Calculated properties

crystal; symmetry; case; functional; remark; ²⁷Al isotropic hyperfine coupling constant [MHz]; ²⁷Al anisotropic hyperfine constant b (A∥ = a + 2b) [MHz]
wurtzite aluminum nitride; P63mc, no. 186; scandium-sulfur pair (Sc_Al–S_N), charge 0, spin 1/2, about Cs symmetry, nucleus: Al with 3 N at 1.85 to 1.87 Å and 1 S at 2.19 Å, 3.8 Å from the atom with the most spin; r²SCAN on HSE06 geometries; the isotropic part lacks core polarization; 62.4; 3.65
θ-Al2O3; C2/m; Hf on Al's site next to Hf on Al's site, charge +1, spin 1/2, on the Al site with 6 O at a mean 1.93 Å and the Al site with 6 O at a mean 1.93 Å, about Cs symmetry, nucleus: Al with 6 O at 1.84 to 2.01 Å, 3.01 Å from the atom with the most spin, mean of 2 alike; DD-PBE0 on HSE06 geometries; the isotropic part lacks core polarization; 12.0; 0.52